Sr2Ga2O5 (space group Pbca) | r²SCAN | electron effective mass m* 0.38 m_0
Fr2PbF6 (space group P-3m1) | r²SCAN | electron effective mass m* 0.94 m_0
Ce3NbO7 (cerium niobium oxide) (space group No. 63) | r2SCAN+U | electron effective mass m* 1.40 m_0
KAg2YF6 (space group R3) | r²SCAN | electron effective mass m* 0.59 m_0
RbAlTiO4 (rubidium aluminum titanium oxide) (space group No. 33) | r²SCAN | electron effective mass m* 6.40 m_0
C12H10N2O5 (space group No. 2) | r2SCAN+rVV10 | electron effective mass m* 34.00 m_0
AgC2N3 (space group Pnma) | r2SCAN+rVV10 | electron effective mass m* 0.77 m_0
ZnSnGe2Cl8 (space group P-1) | r2SCAN+rVV10 | electron effective mass m* 0.89 m_0
BaCu2S3SeSi (space group No. 1) | r²SCAN | electron effective mass m* 0.42 m_0
C4N4Te (space group P212121) | r2SCAN+rVV10 | electron effective mass m* 1.90 m_0
C14H26N4O8S (space group P1) | r2SCAN+rVV10 | electron effective mass m* 9.40 m_0
Br9TaTe (space group No. 11) | r2SCAN+rVV10 | electron effective mass m* 2.00 m_0
C14H11N3O2 (space group No. 2) | r2SCAN+rVV10 | electron effective mass m* 11.00 m_0